DFT results

We ran HSE06+D3(BJ) on a vacant oxygen site near the boundary between (001)-oriented SnO and its amorphous Al₂O₃ overlayer (distance to interface 2 = 0.8 Å, in a-Al₂O₃, Al coordination number 2) (remark: one site in one model; shallow levels aren't counted) and found that its charge state stable throughout the band gap of SnO is 0.00 e.